At the LDA level, the point defect Cu_i^0 in GaBP2 in R3m (+1% biaxial strain in the (0001) plane (cubic {111}), 28-atom supercell, referenced to the pure elements) (remark: doubtful: it includes the strain energy of another functional's geometry) shows a ΔEf of 2.2 eV.
According to optB88-vdW, the point defect V_W^0 in NbWSe3Te in P3m1 (24-atom supercell, referenced to the pure elements) has a ΔEf of 2.6 eV.
At the PBE+D3 level, a neutral P-on-As antisite (site 4 of 5) in Al6PAs5 in P3m1 (36-atom cell, from the pure elements) (remark: doubtful: it includes the strain energy of another functional's geometry) shows a ΔEf of -0.4 eV.
According to GGA-PBE, the point defect V_Ga^0 (next to 2 As and 2 P) in Ga3P2As in I-4m2 (30-atom supercell, referenced to the pure elements) (remark: doubtful: it includes the strain energy of another functional's geometry) has a ΔEf of 3.2 eV.
According to LAK, a neutral Ga vacancy in A15 Mo3Ga in Pm-3n (32-atom cell, Ga-rich) (remark: doubtful: it includes the strain energy of another functional's geometry) has a ΔEf of 3.4 eV.
At the r²SCAN level, the point defect Bi_S^0 in potassium bismuth sulfide in R-3m (28-atom supercell, referenced to the pure elements) shows a ΔEf of 3.1 eV.
At the PBE+D3(BJ) level, the point defect Mg_Cd^0 in ordered Mg0.75Cd0.25O in Pm-3m (32-atom supercell, referenced to the pure elements) (remark: doubtful: it includes the strain energy of another functional's geometry) shows a ΔEf of -4.6 eV.
At the LDA level, the point defect Hg_Se^0 in HgCdSSe in R3m (biaxially strained by -3% in the (0001) plane (ordered-cell indices), supercell of 28 atoms, chemical potentials of the pure elements) (remark: doubtful: it includes the strain energy of another functional's geometry) shows a ΔEf of 2.5 eV.
According to r²SCAN, the point defect V_O^0 (3-fold site) in m-hafnium oxide (24-atom supercell, O-rich conditions) (remark: doubtful: it includes the strain energy of another functional's geometry) has a ΔEf of 7.0 eV.
At the PBEsol+D3(BJ) level, the point defect V_Cl^0 in CdCl2-type magnesium chloride (36-atom supercell, Mg-rich conditions) (remark: doubtful: it includes the strain energy of another functional's geometry) shows a ΔEf of 2.1 eV.
According to GGA-PBE, the point defect V_Ga^0 in AlGaCu2O4 in P2/m (32-atom supercell, referenced to the pure elements) has a ΔEf of 5.5 eV.
According to PBE+D3(BJ), the point defect Mg_Zn^0 in ordered Mg0.5Zn0.5O in R-3m (28-atom supercell, referenced to the pure elements) (remark: doubtful: it includes the strain energy of another functional's geometry) has a ΔEf of -3.0 eV.
According to AM05, a neutral Se-on-Pb antisite (next to 5 S and 1 Se) in Pb2Sn4S3Se3 in Pm (24-atom cell, from the pure elements) (remark: doubtful: it includes the strain energy of another functional's geometry) has a ΔEf of 2.0 eV.
According to GGA-PBE, a neutral Cu vacancy (site 2 of 2) in Cu2CdSiSe4 in I-4 (32-atom cell, from the pure elements) has a ΔEf of 0.3 eV.
At the SCAN level, the point defect Sn_Si^0 (next to 1 Ge, 2 Si and 1 Sn) in ordered Sn0.125Ge0.125Si0.75 in P-42m (32-atom supercell, referenced to the pure elements) (remark: doubtful: it includes the strain energy of another functional's geometry) shows a ΔEf of 0.2 eV.
According to MS2, the point defect V_As^0 (site 2 of 7) in Al2In5As7 in Cm (42-atom supercell, referenced to the pure elements) (remark: doubtful: it includes the strain energy of another functional's geometry) has a ΔEf of 2.7 eV.